Calculated properties

[ωB97X-D3(BJ)] the transition state of the gas-phase reaction Mo(CO)5 + SiF(OH)(OSiH3)2 → MoH(OSiF(OSiH3)2)(CO)5, singlet path; second reactant: a molecular model of a silanol beside a fluoride; surface modeled: silica: H-O distance (breaking bond) = 1.51 Å, H-O Mayer bond order (breaking bond) = 0.19, Mo-H distance (forming bond) = 1.72 Å, Mo-H Mayer bond order (forming bond) = 0.50, Mo-O distance (forming bond) = 2.21 Å, Mo-O Mayer bond order (forming bond) = 0.41
[DFT (PBEsol)] Ru (hcp) bicrystal with a (33-64) symmetric tilt boundary, rotation axis [1-100] (remark: the same calculation in r2SCAN missed its lab check; a lower structure may exist; may depend on the cell's size): grain boundary energy = 2.243 J/m²
[DFT (PBEsol)] w-Al0.67Sc0.33N:Lu with Lu at 8.33% of cation sites, stress-free, one quasi-random Al28Sc16Lu4N48 cell, single domain (remark: not checked against measurements): elastic constant C11 = 273 GPa, elastic constant C12 = 148 GPa, elastic constant C13 = 133 GPa, elastic constant C33 = 166 GPa, elastic constant C44 = 96 GPa
[DD-RSH-CAM] HfZrO4 (P-1, #2), phosphorus dopant on an oxygen site, an ordered alloy, on the 2i site with 1 Hf + 2 Zr + 1 O neighbours at a mean 2.20 Å (remark: an unsure finite-size correction; this method missed its lab check): transition level above valence band (+5/+3) = 3.31 eV, transition level below conduction band (+5/+3) = 3.21 eV